Calculated properties

formula  space group  functional  enthalpy of formation [eV atom⁻¹]  observed
KGa2VO6  I41/a  r2SCAN+U  -2.23  -
SrCo2Al9  I4_1/amd  r2SCAN  -0.31  -
ScTa3O6  P6_3/mcm  r2SCAN  -2.92  -
bismuth pyrotitanate  Fd-3m  r2SCAN  -2.38  -
BaSrMgWN4  P21/m  r2SCAN  -1.15  -
Si6BAs  R3m  r2SCAN  0.03  -
VRh3  Pm-3m  r2SCAN  -0.41  -
AgCdVO4  Pnma  r2SCAN  -1.76  -
SrBi4Ta2O11Te  Pmc2_1  r2SCAN  -2.16  -
tricopper silicide  P6_3/mmc  r2SCAN  -0.05  Cu3Si (phase not stated): formation enthalpy -13.6 kJ/mol
BiCuTe2  R3m  HSE06  -0.20  BiCuTe2 (phase not stated): formation enthalpy -61.3 kJ/mol, or -0.159 eV/atom (298 K, EMF)
ordered Mg0.5Zn0.5SiN2  P2_1  r2SCAN  -1.17  -